- NaCu2VSe4 (P-42m): PET-MAD-S 1.6 (machine-learned potential) lowest optical phonon at the zone centre (negative if imaginary) 58.48 cm⁻¹
- CoRh4Al5 (P4/m): DFT-PBEsol density of states within about 0.2 eV of the Fermi level 0.320 states/eV per atom, shear modulus (Hill average) 111.7 GPa, Young's modulus (Hill average) 284.4 GPa, elastic constant C11 355.0 GPa, elastic constant C12 122.0 GPa, elastic constant C13 148.8 GPa
- HfGa5 (Cmmm): DFT-PBEsol density of states within about 0.2 eV of the Fermi level 0.442 states/eV per atom
- SrGeV2O8 (C2/m): DSH calculated smallest direct gap 6.795 eV